Crystal & Case & Functional & Remark & E$_{a}$ (relative to the adsorbed state) [eV] & Energy of the transition state above the separated reactants [eV] & Reverse activation energy from the adsorbed products [eV] \\
\hline
silanol-terminated SiO$_{2}$(101) in the α-cristobalite structure, α$_{OH}$ = 4.9 OH/nm² (single silanols only) & reaction O-SiMe3* + AlMe2(OiPr) → O-AlMe(OiPr)* + SiMe4 (inhibitor's displacement; following O-H* + SiMe3(NMe2) → O-SiMe3* + HNMe2; the grafted Si is bonded to one O of the surface), in-plane supercell area 1.63 nm² & rev-vdW-DF2//r²SCAN+rVV10 & not checked against measurements; a higher saddle may lie on the way & 1.91 & 0.50 & 2.08 \\